Simulation summary

formula & system & theory & remark & result \\
\hline
ZrO$_2$($\bar{1}$11) (monoclinic, clean surface) & N atom (bonded to N and O) of intact adsorbed N2O, areal coverage of 0.75 per square nanometer & r2SCAN+rVV10 & - & N-N bond distance 1.12 angstrom; N-O bond distance 1.19 angstrom; height h above the top non-H atom of the adsorbate-free slab 1.9 angstrom \\
AlN & Zr–N complex (Zr$_{Al}$–N$_{i}$), q = +1, point group C1, approximately Cs & RPBE at r2SCAN's lattice & the structure changed as it relaxed & length of the defect's N-N bond 1.364 angstrom \\
hexagonal La$_2$O$_3$ & N–N complex (N$_{O}$–N$_{O}$), q = +3, on a 4-fold coordinated O site, C2h & RPBE at r2SCAN's lattice & - & length of the defect's N-N bond 1.188 angstrom \\
MgO & N–N complex (N$_{O}$–N$_{O}$), orthorhombic C_2v center, charge q = +3 & HSE06 at r2SCAN's lattice & - & length of the defect's N-N bond 1.178 angstrom \\